Simulation summary

ωB97M-V//r2SCAN+rVV10 run on OH-terminated amorphous Al2O3 (7.2 OH nm⁻²), reaction Mo(CO)6 → Mo(CO)5* + CO at a full inhibitor layer of (dimethylamino)trimethylsilane (bound by SiMe3(NMe2) + H* → SiC3H9* + C2H7N; 2.7 per nm²), 1.11 nm² cell (remark: not checked against measurements; one patch of a glass that a learned potential made; the slab has a lower form) finished: ΔE_r for forming the adsorbed products from the non-interacting reactants = 1.21 eV
rev-vdW-DF2//r2SCAN+rVV10 run on OH-terminated amorphous SiO2 (4.1 OH nm⁻²), reaction OH* + toluidine → C7H8N* + H2O (toluidine = p-toluidine), 1.45 nm² cell (remark: not checked against measurements; one patch of a glass that a learned potential made; the slab has a lower form) finished: ΔE_r for forming the adsorbed products from the non-interacting reactants = -0.43 eV, reaction energy between isolated reactants and isolated products = 0.05 eV, E_des of the gaseous product = 0.48 eV
optB88-vdW//rev-vdW-DF2 run on Ir(acac)2(ad) + H(ad) → Ir(acac)(ad) + acacH(ad) on the (211) face of iridium, Hacac: acetylacetone (enol), acac: acetylacetonate (remark: this method puts whole depositions too far uphill) finished: ΔE_r (each adsorbed species calculated separately) = 0.18 eV
optB88-vdW//rev-vdW-DF2 run on SiH2OH_ads → SiH2_ads + OH_ads step on the Ru/Si-terminated surface of CsCl-type RuSi(110) (remark: not checked against measurements) finished: ΔE_r (each adsorbed species calculated separately) = 0.76 eV
ωB97M-V//r2SCAN+rVV10 run on otherwise H-covered 4H-SiC(0001) with bilayer steps, reaction SiH2(g) → SiH2* (addition to dangling bonds; the Si atom bridges the two sites) at two neighbouring atoms of a step's edge (bare C and bare C), 2.62 nm² cell (remark: not checked against measurements; a structure isn't fully relaxed) finished: E(product) − E(separated reactants) = -4.32 eV
r2SCAN+rVV10//rev-vdW-DF2 run on reaction Al(CH3CH(CH2)CH3)(iPr-amd)* → Al(CH3CH(CH2)CH3)* + iPr-amd* on Al-terminated θ-CuAl2(001), iPr-amd: N,N'-diisopropylacetamidinate (remark: this method puts whole depositions too far uphill) finished: ΔE_r (each adsorbed species calculated separately) = 0.04 eV
rev-vdW-DF2 run on the reaction Mo(CO)6* → Mo(CO)5* + CO* on Mo(321) (remark: this method puts whole depositions too far uphill) finished: ΔE_r (each adsorbed species calculated separately) = -1.11 eV
r2SCAN+rVV10//rev-vdW-DF2 run on surface reaction AlH3(N(CH3)3)(ads) → AlH3(ads) + N(CH3)3(ads) on Al3Ta(110) with Al termination (remark: this method puts whole depositions too far uphill) finished: ΔE_r (each adsorbed species calculated separately) = -0.20 eV